{"compound": "amorphous InGaZnO4 of low density (5.53 g/cm³)", "system": "Zn atom (bonded to 4 O; 2.29 Å from the defect) at interstitial H (charge +1; as a hydroxyl; nearest metals Zn at 2.3 Å, Ga at 2.5 Å, In at 2.6 Å, Zn at 2.8 Å and In at 2.9 Å)", "method": "LAK on r2SCAN geometries", "remark": "such values missed their lab check; a learned potential made the glass", "C_Q(⁶⁷Zn) [MHz]": -13.1}
{"compound": "amorphous multicomponent oxide with In, Ga and Zn cations in a mole ratio of 1:1:4", "system": "Zn atom (bonded to 4 O; 3.87 Å from the defect) (the lower in coupling of 2 such) at an O vacancy holding two H (charge 0; as two H on metals; the missing O was bonded to 1 Ga and 2 Zn; nearest metals Zn at 1.8 Å, Zn at 1.9 Å, Ga at 2.4 Å, Zn at 3.3 Å and Ga at 3.3 Å)", "method": "DFT (r2SCAN)", "remark": "such values missed their lab check; a learned potential made the glass; the sign means little, as η is near 1", "C_Q(⁶⁷Zn) [MHz]": -21.7, "electric field gradient asymmetry parameter": 0.96}
{"compound": "non-crystalline In-Zn oxide of metal composition In:Zn = 1:3", "system": "Zn atom (bonded to 4 O; 3.23 Å from the defect) at an O vacancy (charge 0; the missing O was bonded to 2 In and 2 Zn; nearest metals In at 1.7 Å, Zn at 2.3 Å, In at 2.5 Å, Zn at 2.6 Å and Zn at 3.1 Å)", "method": "LAK on r2SCAN geometries", "remark": "such values missed their lab check; a learned potential made the glass; it may ionize in a larger cell; includes a lasting rearrangement of the glass", "C_Q(⁶⁷Zn) [MHz]": 23.5}